compound & space group & functional & result \\
\hline
K3Cu2RhF9 & P-3m1 & DFT-r2SCAN & copper site moment 0.49 μB; rhodium site moment -0.16 μB \\
TlIrF$_{6}$ (thallium iridium fluoride) & R-3 & DFT-r2SCAN & iridium site moment 0.88 μB \\